With PBEsol, we obtain for InTlSr<sub>2</sub>Br<sub>6</sub> (space group R3) a mean electronic relative permittivity of 3.639, a long-wavelength refractive index (mean over directions) of 1.908 and a birefringence (extraordinary less ordinary index) of -0.033.

With r2SCAN+D3(BJ)-ATM, we obtain for GaPO<sub>2</sub>Se<sub>2</sub> (space group P1) a mean electronic relative permittivity of 4.238 and a long-wavelength refractive index (mean over directions) of 2.059.

Calculations on ordered MgSe<sub>0.75</sub>Te<sub>0.25</sub> (space group Cm) with PBEsol yield a mean electronic relative permittivity of 5.030 and a long-wavelength refractive index (mean over directions) of 2.243.

With PBEsol, we obtain for TaCsOCl<sub>4</sub> (space group C2) a mean electronic relative permittivity of 3.438 and a long-wavelength refractive index (mean over directions) of 1.854.

With r²SCAN, we obtain for RhAgKRbH<sub>6</sub> (space group P3m1) a mean electronic relative permittivity of 3.413, a long-wavelength refractive index (mean over directions) of 1.847 and a birefringence (extraordinary less ordinary index) of 0.401.

Calculations on CaSrBa<sub>2</sub>O<sub>8</sub> (space group Immm) with r²SCAN yield a mean electronic relative permittivity of 3.271 and a long-wavelength refractive index (mean over directions) of 1.808.

With r²SCAN, we obtain for Na<sub>4</sub>SiCN<sub>4</sub> (space group C2/m) a mean electronic relative permittivity of 3.120 and a long-wavelength refractive index (mean over directions) of 1.766.

Calculations on Cd<sub>3</sub>MgTe<sub>3</sub>Se (space group Pm) with PBEsol (remark: doubtful) yield a mean electronic relative permittivity of 7.597 and a long-wavelength refractive index (mean over directions) of 2.756.

Calculations on HgCd2S2Se (space group I-4m2) with EV93 (remark: doubtful) yield a mean electronic relative permittivity of 6.732 and a long-wavelength refractive index (mean over directions) of 2.595.

With AM05, we obtain for Mg<sub>2</sub>SrAs<sub>2</sub>O<sub>8</sub> (space group R-3) a mean electronic relative permittivity of 3.168, a long-wavelength refractive index (mean over directions) of 1.780 and a birefringence (extraordinary less ordinary index) of -0.016.

With r²SCAN, we obtain for Al<sub>2</sub>Ga<sub>2</sub>InAs<sub>5</sub> (space group Cm) (remark: doubtful) a mean electronic relative permittivity of 10.19 and a long-wavelength refractive index (mean over directions) of 3.193.

With r2SCAN+D3(BJ)-ATM, we obtain for Sc<sub>2</sub>SiGeO<sub>7</sub> (space group Cm) (ε<sub>biax</sub> = -2.25% in the (001) plane, all other strains zero) a mean electronic relative permittivity of 3.456 and a long-wavelength refractive index (mean over directions) of 1.859.